Computed values

Compound; Symmetry; Case; experimental value; Method; Remark; Result
GaTi₃; P6₃/mmc, no. 194; in the unit cell of Ti₃Sn; -; r2SCAN; -; min. optical phonon freq. at Γ (imag. as negative) 131.1 cm-1
Au₂Pt₃; R3̄m, no. 166; +1.5% shear, axes [112̄0] and [0001]; -; PBEsol; -; min. optical phonon freq. at Γ (imag. as negative) 31.83 cm-1
AlIn₃Sc₂N₆; Cmmm, no. 65; in the unit cell of Sc₂Ga₃AlN₆; -; HSE06; -; theoretical Eg 2.99 eV
Al₂Au₂Y; I4/mmm, no. 139; -; -; HSE06; -; formation energy from the elements -0.76 eV/atom
Ir4As4Te3Se; R3; -; -; PBEsol; doubtful; average electron effective mass 0.69 m_e
Mg₄SeTe₃; P4̄m2, no. 115; -; -; HISS; -; theoretical Eg 3.39 eV
Zn₅CaTe₆; P3m1, no. 156; -; -; EV93; -; hole effective mass (harmonic mean over directions) 0.417 m_e
Si5C2Ge3; R3m; -; -; PBEsol; -; formation energy from the elements 0.34 eV/atom
PtRhIrNb; Pmmm, no. 47; -; -; HSE06; -; formation energy from the elements -0.74 eV/atom
Al₃CuSc₂; R3̄m, no. 166; -; -; rSCAN; doubtful: it includes the strain energy of another functional's geometry; formation energy from the elements -0.54 eV/atom
SnPtZr; F4̄3m, no. 216; -; -; BEEF-vdW; -; atomic volume 22.2 Å^3/atom
NiAuTe₂; R3̄m, no. 166; -; -; AM05; -; atomic volume 20.4 Å^3/atom
Rh₂SbAsSe₂; P2₁, no. 4; -; -; r2SCAN; -; average electron effective mass 0.43 m_e
τ-MnAl; P4/mmm; -; MnAl (τ, P4/mmm): ordered moment 1.94 μB (for Mn); PBEsol; -; "density of states N(E) averaged over approximately EF ± 0.2 eV 0.540 states/eV per atom; mean Fermi velocity ⟨vF⟩ 4.674 10⁵ m/s; DOS spin polarization near EF -39.11 %; maximum site-projected spin moment 2.295 Bohr magnetons"
Nb2Ni; I4/mcm; +2.4% biaxial strain in the (100) plane; -; WC; -; density of states N(E) averaged over approximately EF ± 0.2 eV 1.196 states/eV per atom
SnTiTe₄; I4̄, no. 82; -; -; PBEsol; -; formation energy from the elements -0.18 eV/atom